Within r²SCAN+rVV10, CuZn(OH)4 (space group Pc) is found to have a heat of formation of -1.10 eV atom⁻¹.
Cs2InGaTe4 (space group I-42m, tetragonal) was studied in DFT-r2SCAN, where its heat of formation equals -0.89 eV atom⁻¹.
Within DFT-r2SCAN, EuHfP2 (space group R-3m, rhombohedral) is found to have a heat of formation of -1.52 eV atom⁻¹.
Within DFT-r2SCAN, MnO(SeO3) (space group P2_1/m, monoclinic) is found to have a heat of formation of -1.27 eV atom⁻¹.
Within r²SCAN+rVV10, RbAuS (space group Cmcm, orthorhombic) is found to have a heat of formation of -0.85 eV atom⁻¹.
Within r²SCAN+U, CrRuO4 (space group I4_1md, tetragonal) is found to have a heat of formation of -1.70 eV atom⁻¹.
Within DFT-r2SCAN, BaOs2Ir4P2 (space group P4/mmm) is found to have a heat of formation of -0.49 eV atom⁻¹.
Sr3Si2O7 (space group I4/mmm) was studied in DFT-r2SCAN, where its heat of formation equals -3.04 eV atom⁻¹.
Within DFT-r2SCAN, Lu2Ni3B6 (space group Cmmm) is found to have a heat of formation of -0.63 eV atom⁻¹.
Within DFT-r2SCAN, Ti3Fe3CoAl (space group R3m, rhombohedral) is found to have a heat of formation of -0.34 eV atom⁻¹.
KCoFeS2 (space group I-4m2) (no spin) was studied in DFT-r2SCAN, where its heat of formation equals -0.59 eV atom⁻¹.
NaNiMoF6 (space group P-31c, trigonal) was studied in r²SCAN+U, where its heat of formation equals -2.68 eV atom⁻¹.
Within DFT-HSE06, GaO (space group P21/m) is found to have a heat of formation of -1.49 eV atom⁻¹.
Within DFT-r2SCAN, Mn3Co6Ge2Te (space group Immm, orthorhombic) is found to have a heat of formation of -0.17 eV atom⁻¹.
LuY2P3 (space group P-3m1, trigonal) was studied in DFT-PBE, where its heat of formation equals -1.64 eV atom⁻¹.
Mg2MnPCl3 (space group P3m1, trigonal) was studied in DFT-r2SCAN, where its heat of formation equals -1.58 eV atom⁻¹.